Q: What does HSE06 give for an O vacancy neighboring Hf-site La in zircon-type HfSiO4 (charge -2, spin 1/2, about Cs symmetry, nucleus: O with 1 Si at 1.60 Å, 1 Hf at 2.06 Å and 1 La at 2.62 Å, 4.63 Å from the atom with the most spin)?
A: The a_iso(¹⁷O) is -7.42 MHz, the ¹⁷O anisotropic hfi parameter (A∥ − a)/2 is -0.79 MHz, the eQV_zz/h at the ¹⁷O nucleus is -3.58 MHz, the asymmetry parameter η is 0.04, the local spin population from Voronoi analysis is 0.007 electrons and the local s-channel spin population (PAW-sphere projection) is 0.001 electrons.

Q: What does r²SCAN+rVV10 give for hydroxylated α-Al2O3(1-102), with 4.1 terminal OH and 4.1 bridging OH per nm², after adsorbing 6.6 HCl per nm² (surface area of 1.22 nm² per cell) (remark: a rebuilt layer, which a real surface needn't reach; from a provisional projection; the starting surface has a lower form)?
A: The pre-modification mean ICOHP of the back bonds to Al that survive, at surface O that becomes bonded to 1 added H is -5.26 eV and the mean ICOHP of the intact O–Al back bonds after modification, for surface O bonded to 1 added H is -4.17 eV.

Task: estimate the HSE06 on HSE06+D3(BJ) geometries result for a Si atom (bonded to 3 O at 1.61 to 1.65 Å and 1 Si at 2.43 Å; 1.4 Å from the defect's centre; 7.1 Å into the amorphous SiO2 from the other interface) at an O vacancy (charge 0; 7.6 Å into the amorphous SiO2 from the interface) in a stack of amorphous SiO2 on monolayer MoS2 (remark: one small model of the interface).
Answer: Si IAO charge (ground state) 1.39 e

Q: What does r²SCAN+rVV10//rev-vdW-DF2 give for HCOOH* → HCOO* + H* on EtCp-precovered Mo(110) (2.3 EtCp/nm²) (in-plane cell area 1.75 nm²) (remark: the same calculation in rev-vdW-DF2 missed its lab check on clean surfaces' barriers; any barrier to entering the layer is left out)?
A: The E_a,app (from the gas-phase reactant) is -1.29 eV.

Task: estimate the r²SCAN ΔSCF on r²SCAN+rVV10 geometries result for a surface Ta atom (bonded to 10 Ta, and to 2 F of the adsorbate; level with the adsorbate-free surface's top heavy atom) beside reacted ClF3 (split into Cl (on Ta) and 3 × F (on Ta)) on bare Ta(110) slab (surface coverage 0.81 nm⁻²) (remark: its lab check passed, but had no case like this; other products may be lower).
Answer: Ta 4f7/2 BE (vs. E_F, one-point calibration to experiment) 22.43 eV, Ta 4f7/2 binding energy shift relative to the substrate peak 0.86 eV, initial-state contribution to the Ta 4f7/2 core-level shift relative to the substrate peak 0.98 eV and final-state (screening) contribution to the Ta 4f7/2 binding energy shift from the substrate line -0.12 eV

Q: What does DD-PBE0 on HSE06 geometries give for a Zr vacancy neighboring Hf-site W in HfZrO4 [No. 7] (polar orthorhombic phase, Hf and Zr in alternate (001) planes, charge -1, spin 1/2, about C1 symmetry, nucleus: Zr with 7 O at 2.00 to 2.29 Å, 2.13 Å from the atom with the most spin) (remark: this charge is never the stable one; the isotropic part is numerically unsure by about 3 MHz; the isotropic part lacks core polarization)?
A: The isotropic component of the ⁹¹Zr hyperfine tensor is 10.4 MHz.

Task: estimate the r²SCAN on HSE06 geometries result for Al on Si's site next to interstitial K in alpha-quartz SiO2 [P3221] (charge +1, spin 1/2, about C1 symmetry, nucleus: O with 1 Si at 1.67 Å and 1 Al at 1.79 Å, with the most spin) (remark: HSE06, which gave the structure, may spread the hole too far).
Answer: eQV_zz/h at the ¹⁷O nucleus -6.95 MHz and local spin population from Voronoi analysis 0.502 electrons

Q: What does DD-RSH-CAM give for Cd-site Ru in CdTe (remark: spin-orbit coupling matters here, and is left out; less sure for a partly filled d or f shell)?
A: The (0/-1) acceptor level above the valence band is 1.26 eV and the (0/-1) acceptor level below the conduction band is 0.70 eV.

Q: What does RPBE give for an isolated Mo adatom at the A-type step (square microfacet) of Mg(0001) (remark: the same calculation in r2SCAN+rVV10 missed its lab check on metal adatoms; the adatom is metastable, as it's lower once it enters or rearranges the surface)?
A: The adatom adsorption energy at the lower step edge, referenced to the isolated atom (negative if bound) is -2.318 eV.

Task: estimate the B2GP-PLYP-D3(BJ)//ωB97X-D3(BJ) result for the gas-phase dissociative electron attachment e⁻ + P(NH2)(OtBu)2 → P(OtBu)2⁻ + NH2 (remark: not checked against measurements).
Answer: thermochemical reaction threshold ΔE(0 K) 2.98 eV

Q: What does PBEsol give for N diffusion along the Σ5 (001) twist grain boundary in fcc Ir (remark: the same calculation in r2SCAN missed its lab check)?
A: The E_seg relative to the most stable bulk Ir site (negative = bound) is -1.70 eV.

Task: estimate the HSE06 on r²SCAN geometries result for Sb-substituted InGaZnO4 (R3m, 25% of the Zn sublattice, 3.1×10²¹ cm⁻³) (crystal with distinct Ga and Zn layers, neutral supercell doping, frozen undoped r2SCAN lattice, site point group 1, scalar-relativistic (no SOC)) (remark: not checked against measurements; the host is distorted throughout the cell; another form is close in energy, and other methods may prefer it).
Answer: E_F − E_C (rigid-band approximation, undoped host at the same electron concentration) 2.006 eV and rigid-band density of states at the Fermi level of the undoped host at the same electron concentration 3.2e+21 per eV per cm³

Task: estimate the HSE06 result for a Si vacancy with added H near the interface of pseudomorphic Si0.75Ge0.25 on Si(001) (3.4 Å into the Si0.75Ge0.25 from interface 1) (remark: one site in one model; this method missed its lab check).
Answer: a_iso (29Si, atom with the most spin, q = 0) -276.4 MHz

Task: estimate the B3LYP-D4/C-PCM result for the second intermediate in the aqueous cleavage of the Si-O bond of SiF3-OZr(OH)3 (a cluster model of a silicate of Zr) by HF (3 further explicit waters, etchant at 1 mol/L, associative path; at this point: adduct).
Answer: Si-O bond distance (bond to the leaving group) 1.690 angstrom

Q: What does r²SCAN + T-matrix and Boltzmann transport give for Na on Ga's site in zinc-blende GaSb [F-43m] (charge -2, Na relaxed off the site, like an interstitial beside a vacancy, no free-carrier scattering, 1e20 defects/cm³, 300 K, relaxation-time approximation) (remark: this method missed its lab check on dopants that give free carriers; the defect's scattering is probably a little low)?
A: The frequency below which phonons contribute 50% of κ_L is 0.81 THz and the Λ_ph at 50% cumulative κ_ph is 370 nm.

Task: estimate the r²SCAN on HSE06 geometries result for Be on Si's site next to interstitial F in 4H-SiC [P63mc] (4H polytype, charge 0, spin 1/2, on the hexagonal site of Si, about Cs symmetry, nucleus: C with 3 Si at 1.84 to 1.85 Å, with the most spin).
Answer: local spin population from Voronoi analysis 0.647 electrons

Task: estimate the ωB97M-V/SMD//B3LYP-D4 result for the Si–Si bond of the Si cluster SiH2F–SiH3 oxidized by aqueous H2O2 in the presence of F⁻ (+3 explicit H2O, [preassociated etchant] = 1 M, stepwise oxidation) (remark: this method missed its lab check; no saddle was found, so a constrained structure stands in for it).
Answer: Gibbs free energy difference ΔG at 25 °C of transition state 1 (Si-O formation accompanied by H transfer) with respect to the sum of the isolated reactants 39.1 kJ mol⁻¹

Task: estimate the PBEsol on r²SCAN geometries result for Sn diffusing by the vacancy mechanism in AuAl2 [No. 225] (at an Al lattice site with a paired Al vacancy, rich limits bounded by the pure elements or by spontaneously forming vacancies, no competing compounds included) (remark: the same calculation in r2SCAN missed its lab check; diffusion in real samples may be far faster).
Answer: activation energy of diffusion with equilibrium vacancies, Au-rich 1.87 eV and activation energy of diffusion with equilibrium vacancies, Al-rich 2.55 eV

Q: What does rev-vdW-DF2 give for SiHCl2 adsorbed on Si-terminated PtSi(011) (axes b < a < c) precovered with 17.7 Pt per nm² (in-plane cell area 1.58 nm²) (remark: an adsorbed state may be short-lived)?
A: The shortest Cl–Pt bond length between adsorbate and surface is 2.62 angstrom, the shortest Si–Pt bond length between adsorbate and surface is 2.30 angstrom, the maximum Cl-Si bond length within the adsorbate is 2.18 angstrom and the intramolecular Si–H bond length of the adsorbed species is 1.49 angstrom.

Q: What does r2SCAN give for a Si vacancy with 3 extra H atoms near the SiO2/Si(001) interface in model 2 (Si side of interface 1, d = 2.7 Å) (remark: one site in one model; one charge is only metastable; includes a wider rearrangement of the stack; the same calculation in HSE06 missed its lab check)?
A: The thermodynamic transition level ε(0/-1) relative to the Si valence band maximum is 0.89 eV.

Q: What does HSE06-D3(BJ)//r²SCAN+rVV10 give for the ligand transfer F* + SiBr4 → Br* + SiFBr3, which hands Br to a top Al atom (originally bonded to 5 F) on α-AlF3(01-12), 5c site (surface area of 1.92 nm² per cell) (remark: not checked against measurements; the ligand ends on another atom)?
A: The E_rxn, isolated reactants to isolated products is -0.17 eV and the desorption energy (E_des) of the gas-phase product is 0.26 eV.

Q: What does rev-vdW-DF2 give for the band of the antisymmetric Mo-O stretch of O bonded to Mo and Y (2 modes per cell) at the reacting site after the step O-H* + MoO2Cl2 → O-MoO2Cl* + HCl on hydroxyl-terminated bixbyite Y2O3(111) with 3.1 bridging OH groups per square nanometer (in-plane cell area of 1.9 nm²) (remark: not checked against measurements; the product may have lower forms)?
A: The I_IR per cell (E ⊥ surface) is 6.6 km/mol.

Task: estimate the PBEsol result for an SnS-type monolayer of PbGeS2 (Ge and S above, Pb and S below) (uniform polarization reversal at fixed lattice) (remark: not checked against measurements).
Answer: switching energy barrier 80.91 meV per 4-atom cell

Task: estimate the result of a mean-field microkinetic model on optB88-vdW//rev-vdW-DF2 (worse than guessing on published processes) for thermal ALD of CuAl on Al/Cu-terminated η2-CuAl(001) (axes b < c < a) from Cu(P(CH3)3)(acac), then Al(CH3)2Cl, then H2 (doses: 10 Pa for 2 s then 100 Pa for 10 s then 100 Pa for 10 s, with 5 s purges, acac: acetylacetonate) (remark: this model missed its lab check; growth from the precursor alone may be false; the model has no sink for the precursor's carbon, so any that stays limits growth; saturation is unsure, as dense layers rebuild the surface; no growth of CuAl, with solid Al2O3 favoured; that may be false, as this functional puts deposition too far uphill).
Answer: net areal density of Al atoms added per cycle at 100 °C 0.00 atoms/nm², net areal density of Cu atoms added per cycle at 100 °C 0.00 atoms/nm², net areal density of Al atoms added per cycle at 200 °C 0.00 atoms/nm², net areal density of Cu atoms added per cycle at 200 °C 0.0053 atoms/nm², net areal density of Al atoms added per cycle at 300 °C 0.00 atoms/nm² and net areal density of Cu atoms added per cycle at 300 °C 0.0059 atoms/nm²

Task: estimate the HSE06 on r²SCAN+rVV10 geometries result for 2H-MoSe2 (P63/mmc) with Sb on 6.25% of the Se sites (2.0×10²¹ cm⁻³) (bulk layered crystal, periodic array of neutral dopants, at the undoped r2SCAN+rVV10 lattice, no spin-orbit coupling) (remark: not checked against measurements; the sampled k-points may miss some valleys).
Answer: valence band maximum relative to the Fermi level in the undoped crystal with the same hole density and a uniform neutralising background 0.482 eV

Task: estimate the PBEsol result for TiAl [No. 123] (L1₀ structure, shear on the (110) plane in the [1-10] direction, all other stress components relaxed).
Answer: shear stress based on instantaneous area at a shear strain γ of 21% 7.02 GPa, shear stress based on instantaneous area at a shear strain γ of 22.4% 7.09 GPa, shear stress based on instantaneous area at a shear strain γ of 24.5% 6.94 GPa and shear stress based on instantaneous area at a shear strain γ of 28% 5.30 GPa

Task: estimate the r²SCAN+rVV10//rev-vdW-DF2 result for AlH2(N(CH3)3)* → AlH(N(CH3)3)* + H* on Al-terminated NiAl(100) (remark: this method puts whole depositions too far uphill).
Answer: reaction energy with each species adsorbed separately -0.18 eV

Q: What does HSE06 give for CaCuSn [No. 44] (r2SCAN cell and atomic positions, with b > c > a)?
A: The ballistic conductance per unit area across the (001) plane is 0.211 ×10¹⁵ S/m², the ballistic conductance per unit area across the (100) plane is 0.380 ×10¹⁵ S/m², the ballistic conductance per unit area across the (010) plane is 0.225 ×10¹⁵ S/m², the ballistic conductance per unit area across the (110) plane is 0.375 ×10¹⁵ S/m², the ballistic conductance per unit area across the (101) plane is 0.344 ×10¹⁵ S/m² and the ballistic conductance per unit area across the (011) plane is 0.215 ×10¹⁵ S/m².

Task: estimate the ωB97M-V//ωB97X-D3(BJ) result for the gas-phase fragmentation of precursor ion Cr(CO)4(PH3)⁺ to product ion Cr(CO)3(PH3)⁺ and neutral CO (remark: not checked against measurements; far from the other functionals; the double hybrid and the other functionals disagree; a ground state's spin is unsure).
Answer: energy of dissociation at 0 K 0.47 eV

Task: estimate the r²SCAN with a full core hole result for an O atom (neighbours Ga at 1.85 Å (which has 4 O), Ga at 1.87 Å (4 O), In at 2.12 Å (5 O); 2.42 Å from the defect) at an O vacancy (charge +2; the missing O was bonded to 2 In and 1 Ga; nearest metals Ga at 2.1 Å, In at 2.2 Å, In at 2.3 Å, In at 3.2 Å and Zn at 3.3 Å) in amorphous In-Ga-Zn oxide (In:Ga:Zn = 3:1:1) (remark: such values missed their lab check; a learned potential made the glass; includes a lasting rearrangement of the glass).
Answer: O K-edge XAS onset shift vs. the same atom in the defect-free structure 0.25 eV and centre-of-gravity shift of the O K-edge absorption spectrum with respect to the same atom in the defect-free cell -0.09 eV

Q: What does detailed balance with unit sticking on rev-vdW-DF2 give for NiI2 adsorbed on the Al-terminated Ni2Al3(10-11) surface (remark: this method missed its lab check on binding energies)?
A: The log10 of the desorption rate constant in s⁻¹ at 200 °C is -41.5, the log10 of the desorption rate constant in s⁻¹ at 300 °C is -31.2 and the log10 of the desorption rate constant in s⁻¹ at 400 °C is -24.1.

Q: What does transition-state theory with Eckart tunneling on PBE0-D3(BJ)//ωB97X-D3(BJ) give for the protolysis reaction TaBr5(g) + (CH3)2NNH2(g) → Ta(CH3N(CH3)NH)Br4(g) + HBr(g) (remark: the same calculation in ωB97M-V missed its lab check on rates; overstated, as the saddle lies below the reactants)?
A: The decadic logarithm of the reaction rate constant in cm³ per molecule per second at 100 °C in the high-pressure limit is -14.6, the decadic logarithm of the reaction rate constant in cm³ per molecule per second at 200 °C in the high-pressure limit is -14.8, the decadic logarithm of the reaction rate constant in cm³ per molecule per second at 300 °C in the high-pressure limit is -14.9 and the decadic logarithm of the reaction rate constant in cm³ per molecule per second at 400 °C in the high-pressure limit is -14.9.